{"formula": "HfSSe", "case": "sheet, -0.8% uniaxial strain along a shortest lattice vector", "xc": "SevenNet-0 (machine-learned potential)", "minimum optical phonon frequency ω_min at the Γ point (imaginary modes negative) [cm-1]": 51.95}
{"formula": "Sn₃Si₂GeO₁₂", "sg": "P1", "xc": "PBE", "computed direct gap Eg,dir [eV]": 2.471}
{"formula": "MgHgZn₂Te₄ (magnesium mercury zinc telluride)", "sg": "P-4m2", "xc": "PBE+D3(BJ)", "mh* (harmonic average over directions) [m0]": 0.185}
{"formula": "TiNbCo6", "sg": "P4/mmm", "case": "-0.75% biaxial strain in the (001) plane", "xc": "PET-OMat-S (machine-learned potential)", "atomic volume [A^3/atom]": 12}
{"formula": "cubic InP", "sg": "F-43m", "case": "biaxially strained by -1% in the (001) plane", "xc": "HSE06@PBE", "computed direct gap Eg,dir [eV]": 1.129, "observed": "unstrained InP (cubic (-43m), F-43m): band gap 1.35 eV"}
{"formula": "BiTaBr₈ (bismuth tantalum bromide)", "sg": "P2/m", "xc": "optB88-vdW", "computed bandgap [eV]": 0.5}
{"formula": "ScInGa2O6", "sg": "R3", "case": "+0.75% biaxial strain in the (0001) plane", "xc": "PBEsol", "remark": "doubtful", "mh* (harmonic average over directions) [m0]": 2.040}
{"formula": "ScNb₃ intermetallic", "sg": "P2/m", "case": "-1% [100] uniaxial strain", "xc": "PBEsol", "cell length a [Å]": 2.816, "lattice parameter b [Å]": 4.678, "unit-cell edge length c [Å]": 5.629, "theoretical density [g/cm^3]": 7.341, "mean nearest-neighbour distance [Å]": 2.814, "shortest Nb–X distance (X in the first shell) [Å]": 2.814}